Relaxed structures from a DFT study of a free-standing (111) film of 5 cation layers cut from cubic (Fm-3m) ZrO2; at +3% biaxial strain, bare

They can include metastable forms, forms that only their symmetry keeps from distorting, and reference structures, such as a clean host or a free molecule. Many lattices were held, and may come from another functional. Learned potentials proposed many of the starting structures, and made any amorphous part.

A bulk crystal (ZrO2), relaxed in r2SCAN+rVV10 with the lattice of the film's plane held:
{"group": "R-3m", "cell": {"a": 3.7, "c": 8.499}, "sites": [["O", "6c", 0, 0, 0.2534], ["Zr", "3a", 0, 0, 0]]}

A film (40 O and 20 Zr atoms), relaxed in r2SCAN+rVV10:
60
Lattice="7.3993 0 0 3.6997 6.408 0 0 0 27.6" pbc="T T F"
O 4.227 3.745 7.018
O 1.822 1.371 7.272
O 5.562 0.997 7.444
O 7.459 3.997 7.351
Zr 7.404 1.988 7.919
Zr 3.64 2.081 8.009
Zr 5.489 4.919 8.112
Zr 9.038 5.358 8.18
O 3.692 5.923 8.597
O 7.22 6.206 8.627
O 2.195 3.47 8.9
O 5.638 3.145 9.036
O 7.744 1.765 9.887
O 3.7 1.873 10.154
O 9.127 5.601 10.28
O 5.497 5.388 10.358
Zr 11.048 6.37 10.825
Zr 1.833 3.082 10.906
Zr 7.24 6.373 10.863
Zr 5.42 3.192 11.059
O 7.388 3.907 11.465
O 3.609 4.081 11.511
O 5.753 1.297 11.749
O 1.854 1.187 11.799
O 7.445 6.148 12.898
O 3.692 6.197 12.944
O 9.257 3.381 13.234
O 5.513 3.486 13.26
Zr 7.438 4.266 13.726
Zr 5.625 1.024 13.807
Zr 3.648 4.336 13.796
Zr 1.84 1.082 13.87
O 3.753 1.867 14.343
O 7.412 1.974 14.362
O 9.253 5.568 14.649
O 5.467 5.616 14.712
O 3.48 4.051 15.849
O 7.394 4.173 15.797
O 5.658 1.273 16.087
O 1.874 1.446 16.138
Zr 3.845 2.163 16.54
Zr 7.43 2.277 16.69
Zr 5.723 5.396 16.739
Zr 9.312 5.394 16.773
O 7.466 6.381 17.241
O 3.831 6.154 17.323
O 5.551 3.485 17.441
O 8.9 3.596 17.715
O 3.612 2.215 18.561
O 7.056 1.883 18.693
O 5.741 5.559 18.973
O 9.263 5.84 19.008
Zr 3.919 6.406 19.418
Zr 3.767 0.444 19.488
Zr 5.619 3.277 19.587
Zr 9.254 3.372 19.68
O 1.797 1.361 20.247
O 3.698 4.362 20.154
O 7.435 3.978 20.33
O 5.026 1.617 20.582

A film (40 O and 20 Zr atoms), relaxed in r2SCAN+rVV10:
60
Lattice="7.3993 0 0 3.6997 6.408 0 0 0 27.5" pbc="T T F"
O 3.953 5.059 6.98
O 7.112 4.1 7.248
O 1.973 1.101 7.4
O 5.803 1.313 7.361
Zr 7.617 2.254 7.887
Zr 5.661 5.358 8.013
Zr 9.719 5.536 8.071
Zr 3.807 1.973 8.155
O 2.263 3.457 8.44
O 7.731 6.358 8.619
O 5.094 3.434 8.948
O 7.472 0.155 9.017
O 7.594 2.731 9.845
O 3.394 1.866 10.214
O 5.812 5.553 10.193
O 9.34 5.231 10.307
Zr 7.639 6.309 10.8
Zr 1.932 3.186 10.878
Zr 5.759 3.254 10.877
Zr 3.806 6.277 11.032
O 5.839 1.219 11.252
O 3.978 4.223 11.519
O 1.354 1.266 11.844
O 7.368 4.306 11.803
O 3.832 0.527 12.783
O 2.04 3.398 13.045
O 5.523 3.007 13.206
O 10.636 6.108 13.152
Zr 3.858 4.159 13.712
Zr 5.53 0.989 13.824
Zr 2.016 1.092 13.791
Zr 7.386 4.102 13.862
O 5.717 5.444 14.026
O 7.607 2.057 14.4
O 3.555 2.175 14.758
O 8.616 5.444 14.799
O 3.736 4.774 15.694
O 5.626 1.184 15.981
O 6.772 3.897 15.991
O 1.77 0.807 16.078
Zr 7.465 1.969 16.549
Zr 9.366 5.309 16.716
Zr 3.601 1.897 16.826
Zr 5.448 5.21 16.779
O 1.895 3.224 17.069
O 7.53 6.24 17.365
O 7.22 0.008 17.644
O 4.745 3.338 17.73
O 7.191 2.598 18.477
O 3.008 1.695 18.934
O 9.151 5.057 18.945
O 5.56 5.469 18.872
Zr 8.879 2.956 19.481
Zr 7.489 6.166 19.471
Zr 5.461 3.285 19.669
Zr 10.967 6.201 19.697
O 5.405 1.071 20.039
O 7.173 4.25 20.447
O 3.819 4.257 20.419
O 0.904 1.277 20.52

A film (40 O and 20 Zr atoms), relaxed in r2SCAN+rVV10 with its symmetry held:
60
Lattice="7.3993 0 0 3.6997 6.408 0 0 0 26.7" pbc="T T F"
O 1.85 1.068 6.998
O 5.549 1.068 6.998
O 3.7 4.272 6.998
O 7.399 4.272 6.998
Zr 3.7 2.136 7.722
Zr 7.399 2.136 7.722
Zr 5.549 5.34 7.722
Zr 9.249 5.34 7.722
O 0 0 8.409
O 3.7 0 8.409
O 1.85 3.204 8.409
O 5.549 3.204 8.409
O 3.7 2.136 9.811
O 7.399 2.136 9.811
O 5.549 5.34 9.811
O 9.249 5.34 9.811
Zr 0 0 10.506
Zr 3.7 0 10.506
Zr 1.85 3.204 10.506
Zr 5.549 3.204 10.506
O 1.85 1.068 11.186
O 5.549 1.068 11.186
O 3.7 4.272 11.186
O 7.399 4.272 11.186
O 0 0 12.673
O 3.7 0 12.673
O 1.85 3.204 12.673
O 5.549 3.204 12.673
Zr 1.85 1.068 13.35
Zr 5.549 1.068 13.35
Zr 3.7 4.272 13.35
Zr 7.399 4.272 13.35
O 3.7 2.136 14.027
O 7.399 2.136 14.027
O 5.549 5.34 14.027
O 9.249 5.34 14.027
O 1.85 1.068 15.514
O 5.549 1.068 15.514
O 3.7 4.272 15.514
O 7.399 4.272 15.514
Zr 3.7 2.136 16.194
Zr 7.399 2.136 16.194
Zr 5.549 5.34 16.194
Zr 9.249 5.34 16.194
O 0 0 16.889
O 3.7 0 16.889
O 1.85 3.204 16.889
O 5.549 3.204 16.889
O 3.7 2.136 18.291
O 7.399 2.136 18.291
O 5.549 5.34 18.291
O 9.249 5.34 18.291
Zr 0 0 18.978
Zr 3.7 0 18.978
Zr 1.85 3.204 18.978
Zr 5.549 3.204 18.978
O 1.85 1.068 19.702
O 5.549 1.068 19.702
O 3.7 4.272 19.702
O 7.399 4.272 19.702

A film (40 O and 20 Zr atoms), relaxed in r2SCAN+rVV10:
60
Lattice="7.3993 0 0 3.6997 6.408 0 0 0 27.5" pbc="T T F"
O 7.611 4.942 6.983
O 2.066 1.275 7.253
O 3.526 4.125 7.263
O 5.605 1.104 7.412
Zr 3.807 2.202 7.884
Zr 9.342 5.33 7.952
Zr 7.522 1.957 8.12
Zr 5.926 5.448 8.054
O 6.001 3.428 8.562
O 4 6.386 8.584
O 8.92 3.338 8.847
O 3.671 0.095 8.961
O 3.881 2.551 9.875
O 9.483 5.505 10.062
O 7.271 1.92 10.24
O 5.531 5.252 10.306
Zr 5.636 3.171 10.787
Zr 3.817 6.295 10.806
Zr 1.967 3.223 10.865
Zr 7.497 6.339 10.981
O 2.159 1.213 11.429
O 7.651 4.326 11.441
O 5.29 1.113 11.721
O 3.573 4.23 11.73
O 0.18 0.158 12.861
O 5.769 3.332 12.879
O 9.076 3.08 13.193
O 7.211 6.261 13.2
Zr 1.846 1.044 13.71
Zr 7.4 4.22 13.711
Zr 5.552 1.089 13.79
Zr 3.701 4.32 13.788
O 3.885 2.283 14.299
O 9.421 5.464 14.307
O 7.21 1.991 14.637
O 5.318 5.23 14.621
O 2.099 1.035 15.78
O 7.518 4.323 15.77
O 5.238 0.925 16.069
O 3.446 4.219 16.059
Zr 3.6 2.206 16.519
Zr 9.13 5.322 16.633
Zr 7.281 2.252 16.694
Zr 5.461 5.375 16.712
O 5.566 3.294 17.194
O 7.524 0.219 17.259
O 9.009 3.049 17.437
O 7.214 6.004 17.622
O 3.721 2.05 18.539
O 9.573 5.213 18.653
O 7.096 2.161 18.915
O 5.094 5.12 18.935
Zr 7.273 0.182 19.378
Zr 5.17 3.1 19.445
Zr 9.154 3.219 19.547
Zr 7.289 6.346 19.613
O 1.792 1.037 20.085
O 5.328 0.868 20.244
O 7.569 4.423 20.233
O 3.485 3.61 20.517
